Simulation summary

We ran hybrid DFT (HSE06) on Br on N's site in BN (F-43m) and found that its distance from the Br atom to its nearest neighbour, B (charge -1) is 1.85 Å, its displacement of the Br atom from the lattice site (charge -1) is 0.05 Å, its distance from the Br atom to its nearest neighbour, B (charge -2) is 1.85 Å and its displacement of the Br atom from the lattice site (charge -2) is 0.05 Å.